Within r²SCAN on HSE06 geometries, a Cl–B defect pair (ClC–BSi) in 4H-silicon carbide (4H polytype, charge -1, spin 1/2, on the hexagonal site of C and the quasi-cubic site of Si, about C1 symmetry, nucleus: Si with 3 C at 1.83 to 1.84 Å and 1 Cl at 2.44 Å, with the most spin) (remark: the isotropic part lacks core polarization) is found to have a Fermi-contact hyperfine coupling a for silicon-29 of -124 MHz and an anisotropic HF interaction constant b for ²⁹Si (defined by A∥ = a + 2b) of -40.5 MHz.